At the DFT-r2SCAN level, orthorhombic Cu2InSn (Pmmn) (input structure: Pmmn, No. 59) shows a ΔHf of 0.00 eV/atom.
At the DFT-HSE06 level, orthorhombic Li2PtSr (Cmcm) shows a ΔHf of -0.50 eV/atom.